PBEsol ΔSCF on r2SCAN+rVV10 geometries run on bare RuAl(110), surface Ru atom (bonded to 6 Al and 4 Ru, and to 2 Br of the adsorbate; 0.3 Å above the adsorbate-free surface's top heavy atom) beside reacted SiBr4 (split into BrSi (on Ru), 2 × Br (on Al and Ru) and Br (on Ru)), coverage 1.00 per nm² (remark: its lab check passed, but had no case like this; its calibration, in a metal, may not carry over; other products may be lower) finished: Ru 3d5/2 core-level binding energy relative to EF (calibrated against one experimental peak) = 278.94 eV
r2SCAN ΔSCF on r2SCAN+rVV10 geometries run on uncovered (0001) face of ruthenium, surface Ru atom (bonded to 9 Ru, and to Cl of the adsorbate; level with the adsorbate-free surface's top heavy atom; one of 2 alike) beside intact adsorbed Si2Cl6, adsorbed at a surface density of 0.99 × 10¹⁴ per cm² (remark: its lab check passed, but had no case like this; at best metastable, as a reacted form is lower) finished: Ru 3d5/2 core-level binding energy relative to EF (calibrated against one experimental peak) = 279.69 eV, Ru 3d5/2 chemical shift referenced to the substrate's own Ru 3d5/2 line = -0.31 eV, Ru 3d5/2 core-level shift excluding final-state screening, relative to the same line of the substrate = -0.25 eV, Ru 3d5/2 core-level shift from the substrate line (final-state part only) = -0.06 eV